Computed values

At the DFT-PBEsol level, tantalum incorporated on the yttrium sublattice in orthorhombic lanthanum yttriate (substitution level 1/8) shows a total spin magnetic moment of the cell of 2 Bohr magnetons and a largest atomic spin magnetic moment of 0.627 Bohr magnetons.
According to DFT-HSE06, Lu₃ScC₂F₄ in Cm, No. 8 has a calculated bandgap energy of 1.97 eV.
According to DFT-r2SCAN, Ag₂Ga in P6̄2m, No. 189 has a DOS near E_F (about ±0.4 eV) of 0.310 states/eV per atom.
According to DFT-r2SCAN, TiCo2Al2 in R3m (remark: doubtful: it includes the strain energy of another functional's geometry) has a formation enthalpy of -0.11 eV/atom.
According to r2SCAN+SOC, BaIrRhB₂ (1 0 0) in I4̄m2, No. 119 (3.9 Å slab) (remark: doubtful) has a DOS near E_F (about ±0.2 eV) of 0.537 states/eV per atom.
At the DFT-HSE06 level, a (110)-oriented film of MgIr₈ (roughly 12 Å in thickness, a {100} face of the cubic parent, outermost iridium substituted with platinum) shows a WF of 5.30 eV.
At the DFT-HSE06 level, a neutral Zr vacancy in ZrMoSi4C6 in Pmm2 (48-atom cell, from the pure elements) (remark: doubtful: it includes the strain energy of another functional's geometry) shows a formation energy E_f of 3.27 eV.
At the PET-OMat-S (machine-learned potential) level, Nb₂Mn₂FeAl in Cmcm, No. 63 shows an atomic volume of 13.8 Å³/atom.
According to DFT-r2SCAN, Hf₃Rh₂CuGaAl₂ (0 1 0) in Amm2, No. 38 (18.5 Å slab) has a surface energy σ of 2.32 J/m^2.
According to HSE03, Y₈FeGa₂ (1 1 0) in C2/m, No. 12 (9.5 Å slab) has a DOS near E_F (about ±0.2 eV) of 0.973 states/eV per atom.
At the DFT-PBEsol level, the (010) surface of Ti2V2C3 in C2/m (7.5 Å film) shows an average nearest-neighbor distance ⟨d_NN⟩ of 1.978 Å, a film thickness (nucleus to nucleus) of 6.010 Å and a shortest interatomic contact of 1.903 Å.
According to HSE12, CoRuAg3Cu3 in P2/m has a calculated bandgap energy of 0.00 eV.
According to DFT-PBEsol, NiGeO₃ (0001) in R3̄, No. 148 (18.2 Å slab) has a magnetic moment per atom of 0.40 μB/atom.
According to MS-PBEl, IrCuAl₂ in Fm3̄m, No. 225 has a DOS near E_F (about ±0.4 eV) of 0.369 states/eV per atom.
At the DFT-PBEsol level, the (10-10) surface of TiPdSi in P-62m (3.7 Å film) shows a DOS near E_F (about ±0.2 eV) of 1.288 states/eV per atom.
At the PBEsol+DMFT level, palladium incorporated on the germanium sublattice in GeBi₂Te₄ in R3̄m, No. 166 (substitution level 1/4) shows a largest screened d-shell local moment in the paramagnetic phase of 0.131 Bohr magnetons and a max. instantaneous d moment of 0.612 Bohr magnetons.
According to DFT-r2SCAN, lead incorporated on the antimony sublattice in a sheet of diantimony tritelluride (doped with 5.56% lead) has an out-of-plane distance between the outermost atoms of 7.504 Å, a doped-site bond distance d_avg, averaged over the 6 nearest neighbours of 3.217 Å and a relative change in area per atom of -0.003 %.
According to DFT-r2SCAN, Mn₃Co (1 1 0) in Fm3̄m, No. 225 (6.0 Å slab) has a DOS near E_F (about ±0.2 eV) of 0.490 states/eV per atom and a largest atomic spin magnetic moment of 4.121 Bohr magnetons.
According to DFT (LDA), a neutral sulfur vacancy (next to 4 Cd and 2 Sn) in Cd₇SnS₂Se₆ in P1, No. 1 (calculated in a cell of 32 atoms) has a calculated energy of the lowest unoccupied state relative to the highest occupied state of 0.000 eV.
According to rVV10, a 2D slab of titanium(II) bromide in C2/m, No. 12 (3-layer stack) has a cleaving energy of 0.34 J/m^2.
At the DFT-r2SCAN level, a neutral B interstitial in Ca3Pt6B2Si in C2/m (36-atom cell, from the pure elements) shows a formation energy E_f of 2.21 eV.
According to DFT-HSE06, Sb substituting for Ru (site 2 of 2) in 6H-BaRuO3 in P63/mmc (1 in 6) has a DOS near E_F (about ±0.4 eV) of 0.364 states/eV per atom.
According to DFT-PBEsol, a (101̄1)-oriented film of Ta₆Al₇ (t ≈ 13 Å, outermost Al atoms replaced with Si) has a DOS near E_F (about ±0.2 eV) of 0.620 states/eV per atom.
At the PBEsol+DMFT level, VMoNi₈ in P4/m, No. 83 shows a largest screened d-shell local moment in the paramagnetic phase of 0.211 Bohr magnetons, a max. instantaneous d moment of 1.903 Bohr magnetons and a quasiparticle mass enhancement 1/Z of 1.502.